Compound	Symmetry	Case	Method	DOS within ~0.4 eV of E_F [states/eV per atom]
Al4Ta2C5	C2/m	neutral C vacancy (next to 4 Al), 33-atom cell	HSE12	0.097